Crystal, Case, Method, Remark, Result
aqueous cleavage of the Si-O bond of Si(OH)F2-OH by F⁻ with NH4⁺, "3 additional explicit water molecules, 1 M preassociated etchant, associative pathway", ωB97M-V/C-PCM//B3LYP-D4, this method missed its lab check, "ΔGRC relative to isolated reactants (T = 25 °C) -1.5 kJ/mol; Gibbs energy of activation Δ‡G for TS1 measured from the isolated reactants (formation of the Si-F bond, 25 °C) 17.9 kJ/mol; ΔG of the first intermediate (adduct) vs. separated reactants at 25 °C -18.2 kJ/mol; relative Gibbs energy of the adduct INT2 (25 °C, separated reactants as zero) 30.7 kJ/mol; ΔG(TS3, Si–O cleavage + H transfer) vs. separated reactants at 25 °C 36.1 kJ/mol; relative free energy of the product complex (PC) at 25 °C, with the sum of the isolated reactants set to zero 7.1 kJ/mol"
"aqueous Si(OSiH₃)(OH)₂-OSiH₃ + H₃PO₄ reaction (Si–O cleavage, SiO₂ cluster model)", "no further explicit waters, etchant at 1 mol/L, associative path", LC-ωPBE-D3(BJ)/SMD//B3LYP-D4, this method missed its lab check, "ΔGRC relative to isolated reactants (T = 25 °C) 14.9 kJ/mol; first transition-state free energy with respect to infinitely separated reactants (silicon–oxygen bond formation and hydrogen transfer, 25 °C) 74.2 kJ/mol; relative Gibbs energy of the intermediate adduct (25 °C, separated reactants taken as zero) 60.3 kJ/mol; relative free energy of the product complex (PC) at 25 °C, with the sum of the isolated reactants set to zero 23.9 kJ/mol"
aqueous-phase hydrolysis of the W-O linkage by water in the WO₂(OH)-OWO₂OH cluster representing WO₃, "no additional explicit waters, 1 M etchant, hydrolysis path", ωB97M-V/SMD//B3LYP-D4, "this method missed its lab check; includes the metal's uptake of water; the metal may hold too few waters; forms with a further bridge, which can be much lower, were left out", "ΔGRC relative to isolated reactants (T = 25 °C) -0.4 kJ/mol; activation free energy ΔG‡ for breaking the W-O bond at 25 °C (referenced to infinitely separated reactants) 25.0 kJ/mol; relative free energy of the product complex (PC) at 25 °C, with the sum of the isolated reactants set to zero 23.1 kJ/mol"
the aqueous cleavage of the In-As bond of In(OH)2(H2O)-AsH2 (a cluster model of InAs) by water, "3 further explicit waters, in pure water, hydrolysis", ωB97M-V/SMD//B3LYP-D4, this method missed its lab check; includes the metal's uptake of water; the metal may hold too few waters, "ΔGRC relative to isolated reactants (T = 25 °C) -7.4 kJ/mol; G_rel(TS2) at 25 °C (In–As bond rupture, isolated reactants = 0) 44.0 kJ/mol; relative free energy of the product complex (PC) at 25 °C, with the sum of the isolated reactants set to zero 37.1 kJ/mol"
H₃PO₄-mediated splitting of the Ti–O bond in the Ti(OSiH₃)₂(OH)-OSiH₃ cluster model of titanium silicate in aqueous media, "3 additional explicit waters, etchant concentration 1 mol/L, via initial coordination of the entering group to the metal", PBE0-D3(BJ)/SMD//B3LYP-D4, "this method missed its lab check; includes the metal's uptake of water; the metal may hold too few waters; forms with a further bridge, which can be much lower, were left out", "ΔGRC relative to isolated reactants (T = 25 °C) 4.0 kJ/mol; Gibbs energy of activation Δ‡G for TS1 measured from the isolated reactants (formation of the Ti-O bond, 25 °C) 24.9 kJ/mol; Gibbs free energy at 25 °C of intermediate Int1 (after the metal binds a new ligand other than water, before bond cleavage) referenced to the infinitely separated reactants -21.8 kJ/mol; second-intermediate free energy referenced to the free reactants (bond not yet broken, entering group other than water bonded to the metal, 25 °C) -1.5 kJ/mol; relative free energy of the product complex (PC) at 25 °C, with the sum of the isolated reactants set to zero 3.9 kJ/mol"
aqueous oxidation of the Si-As bond of SiH2(OH)-AsH2 (a cluster model of arsenic-doped silicon) by H2O2 with F⁻, "nonconcerted oxidation, 3 additional explicit H₂O, 1 M preformed etchant complex", ωB97M-V/SMD//B3LYP-D4, this method missed its lab check, "ΔGRC relative to isolated reactants (T = 25 °C) 12.7 kJ/mol; Gibbs energy of activation Δ‡G for TS1 measured from the isolated reactants (formation of the Si-F bond, 25 °C) 37.7 kJ/mol; ΔG of the first intermediate (adduct) vs. separated reactants at 25 °C 17.5 kJ/mol; G_rel(TS2) at 25 °C (Si–As bond rupture, isolated reactants = 0) 21.1 kJ/mol; G(INT2) − G(separated reactants) at 25 °C (bond broken, new group on the center) 11.7 kJ/mol; Gibbs energy of the third transition state relative to the separated reactants (As-O forms, O-O breaks and 2 H transfers, 25 °C) 71.4 kJ/mol"
F⁻-induced Si–H bond scission in the SiGeSn model cluster Si(SiH₃)(SnH₃)(OH)–H in water, "extra explicit waters: 3, etchant: 1 M, mechanism: associative", PBE0-D3(BJ)/SMD//B3LYP-D4, this method missed its lab check, "ΔGRC relative to isolated reactants (T = 25 °C) 14.9 kJ/mol; relative Gibbs energy of the intermediate adduct (25 °C, separated reactants taken as zero) 33.0 kJ/mol; ΔG‡ of TS2 measured from the separated reactants at 25 °C (Si–H scission and 3 H transfers) 78.6 kJ/mol; relative free energy of the product complex (PC) at 25 °C, with the sum of the isolated reactants set to zero -34.2 kJ/mol"
aqueous cleavage of the Ge-H bond of GeH2(GeH3)-H (a cluster model of germanium) by acid hydrolysis with H3O⁺, "3 more waters included explicitly, 1 mol dm⁻³ etchant, proceeds directly with no adduct", LC-ωPBE-D3(BJ)/SMD//B3LYP-D4, this method missed its lab check, "ΔGRC relative to isolated reactants (T = 25 °C) 28.5 kJ/mol; activation free energy ΔG‡ for Ge–H scission with Ge–O bond formation and 2 H transfers at 25 °C (referenced to infinitely separated reactants) 149.3 kJ/mol; relative free energy of the product complex (PC) at 25 °C, with the sum of the isolated reactants set to zero 33.5 kJ/mol"